DFT results

Compound, Symmetry, System, Theory, Remark, Result
In1 Mn1 Rh2, P4/mmm, -1% equibiaxial strain in (001), r²SCAN, -, lowest Γ-point phonon frequency excluding acoustic modes (imaginary reported as negative) 140.3 cm-1
Au2 La1 Sn1, R-3m, using the UAu₂Sn cell parameters, GGA-PBEsol, -, electronic DOS in a window of about ±0.4 eV centered on the Fermi energy 0.376 states/eV per atom
Ga2 Hf1 Mg1 N4, P2/m, -, PET-MAD-S 1.6 (machine-learned potential), -, lowest Γ-point phonon frequency excluding acoustic modes (imaginary reported as negative) 84.28 cm-1
CoPt2Cu3, Pmmm, +0.5% biaxial strain in the (001) plane, r2SCAN-L, -, electronic DOS in a window of about ±0.2 eV centered on the Fermi energy 0.566 states/eV per atom; spin polarization ratio near the Fermi energy -36.32 %; maximum local spin moment 1.932 μB
Sc3HfAg4, P4/mmm, -, BLYP, -, volume per atom 21.0 Å³/atom
Al2 O5 Sr2, P4/mmm, -, LDA, doubtful: it includes the strain energy of another functional's geometry, formation enthalpy -3.29 eV atom⁻¹
C5 Mo1 Si4, R3m, -, GGA-PBEsol, -, electronic DOS in a window of about ±0.2 eV centered on the Fermi energy 0.137 states/eV per atom
Cd3 Hg2 S3 Te2, I-4m2, uniaxial strain ε = +1.2% along [001], r²SCAN, -, volume per atom 29.4 Å³/atom
Cd2 S1 Se3 Te2 Zn4, Cm, -3% equibiaxial strain in (001), HSE06, -, theoretical VBM–CBM gap 1.77 eV
NbV3Mo2Si2, Pmm2, +1% uniaxial strain along [010], HISS, -, volume per atom 13.8 Å³/atom
F6 In2 Ti1, P-3m1, uniaxial strain ε = +0.8% along [1-100], r²SCAN, -, "strain-induced change in total energy -0.042 meV/atom; σ (uniaxial, tension positive) -0.087 GPa"
Ag6 Au2 V1, C2/m, -, MACE-MPA-0 (machine-learned potential), not the ground state; without LO-TO splitting, highest phonon wavenumber at q = 0 (without LO–TO splitting) 145 cm-1
CoCl₂ (cobaltous chloride), Fm-3m, -, PBEsol+DMFT, not the ground state, maximum PM-phase persistent d-shell moment 2.908 μB; max. instantaneous d moment 2.925 μB
Cd1 Li4 N2, C2/m, +2.4% equibiaxial strain in (0001), MACE-MPA-0 (machine-learned potential), -, volume per atom 11.9 Å³/atom
C₂₈H₁₄Cl₂N₄, P-1, -, PET-MAD-S 1.6+D3(BJ) (machine-learned potential), doubtful: it relaxed to a cell whose proportions differ from the given one's by over 8%, formation enthalpy 0.04 eV atom⁻¹
LiHf2Cl6, P-31m, at 0.5 GPa, r²SCAN, -, a-axis lattice constant 5.979 Å; cell length c 6.192 Å; volumetric mass density 4.994 g/cm3; mean NN distance 2.505 Å; shortest bond length from Li to its first coordination sphere 2.497 Å; maximum distance from Li to its first-shell neighbors 2.497 Å